Computed values

Formula; Space group; Case; Theory; Remark; Result
Ti3Ir2Si3; Cmcm; -; r2SCAN; -; "unit-cell edge length a 3.816 Å; unit-cell parameter b 10.03 Å; c lattice constant 12.38 Å"
ZrTi4; C2/m; W incorporated on the Ti sublattice (WTi), 1 in 24; PBEsol; -; DOS within ~0.4 eV of EF 1.523 states/eV per atom
Ti2FeCoSb2; R3m; -; PET-OMat-S (machine-learned potential); -; "Hill-averaged shear modulus GH 55.68 GPa; polycrystalline Young's modulus (Hill) 145.4 GPa; single-crystal elastic constant C11 195.7 GPa; single-crystal elastic constant C12 84.66 GPa; single-crystal elastic constant C13 94.41 GPa; single-crystal elastic constant C33 186.6 GPa"
Cr2Se2ClI; Pmm2; -; MS-B86bl; doubtful: it includes the strain energy of another functional's geometry; enthalpy of formation -0.70 eV per atom
Cu4Al3; R-3; neutral Al-on-Cu antisite (AlCu) (next to 6 Al and 8 Cu), 28-atom cell, Cu-rich; LDA; doubtful: it includes the strain energy of another functional's geometry; defect formation enthalpy ΔHf 1.01 eV
Fe5Ga; C2/m; (010) surface, 8.0 Å film; MACE-MPA-0 (machine-learned potential); -; surface energy 2.13 J m⁻²
Mn2GeS4; Fd-3m; -; LDA; -; "DOS within ~0.4 eV of EF 0.562 states/eV per atom; DOS spin polarization near EF 16.14 %"
MoAl4; P1; Si incorporated on the Al sublattice (SiAl) (site 2 of 7), 1 in 24; r2SCAN; -; "unit-cell edge length a 5.161 Å; unit-cell parameter b 5.248 Å; c lattice constant 9.205 Å; average of the 13 shortest interatomic distances from the doping site 2.877 Å; relative change in volume per atom -0.764 %"
La4Ti3O12; R-3; Sc incorporated on the Ti sublattice (ScTi) (site 2 of 2), 1 in 6; r2SCAN; -; energy of substitution 2.21 eV
SrZnO2; Pna2_1; (010) surface, 10.8 Å film; vdW-DF-cx; -; valence band maximum below the vacuum level 3.81 eV
CsCl-type RuSi; -; W incorporated on the Si sublattice (WSi), 1 in 16; r2SCAN; -; "unit-cell edge length a 2.933 Å; average of the 8 shortest interatomic distances from the doping site 2.570 Å; relative change in volume per atom 1.943 %"
La3In2Ga2; C2/m; -; HSE06; -; calculated band gap 0.00 eV
PdAuAgIn; P42/mmc; neutral In vacancy, 32-atom cell; r2SCAN; -; "average outward breathing displacement of the defect's nearest neighbours -0.048 Å; largest displacement of a host atom 0.199 Å"
Ba2AuAs; Fm-3m; -; r2SCAN; -; V/N 31.8 Å³ per atom
Sc4Zr2Al2SiC; I4/mmm; -; HSE06; -; DOS within ~0.4 eV of EF 0.340 states/eV per atom
AgGa7; Fm-3m; neutral Ag vacancy (VAg), 32-atom cell, Ga-rich; PET-OMAD-S (machine-learned potential); -; defect formation enthalpy ΔHf 0.37 eV